Simulation summary

cubic diamond (C), point defect Ca_C, defect charge +2, spin magnetic moment 2 μB | r²SCAN (remark: rough, as its spin state depends on the k-points) | distance from Ca to C (the 3 nearest C) 1.99 Å | stretching force constant between Ca and C (the 3 nearest C) 18.7 eV/Å² | distance from Ca to C (the 4th nearest C) 2.01 Å | stretching force constant between Ca and C (the 4th nearest C) 18.2 eV/Å²